DFT results

Q: What does r²SCAN+rVV10 give for RbZn3Sb3 in Fmmm, no. 69?
A: The energy above competing phases is 48 meV/atom and the states at Fermi level is 0.20 per eV per atom.

Task: estimate the r2SCAN result for ZrCoGaAl4 in P4/mmm, no. 123.
Answer: energy above competing phases 4 meV/atom and states at Fermi level 0.28 per eV per atom

Task: estimate the r2SCAN result for NiPd3Zn in P4/nmm, no. 129.
Answer: energy above competing phases 28 meV/atom

Task: estimate the r²SCAN+U result for FeO in P2, no. 3.
Answer: energy above competing phases 19 meV/atom

Task: estimate the r²SCAN+U result for Mg2NiO2(BO3) in Pbam.
Answer: energy above competing phases -5 meV/atom

Q: What does r2SCAN give for Mn3SbN in P-4m2 (remark: with spin-orbit coupling)?
A: The energy above competing phases is 31 meV/atom.

Task: estimate the r²SCAN+rVV10 result for TlZnCl3 in Cmcm, no. 63.
Answer: energy above competing phases 29 meV/atom

Task: estimate the r2SCAN result for AgF2 in P41212.
Answer: energy above competing phases 21 meV/atom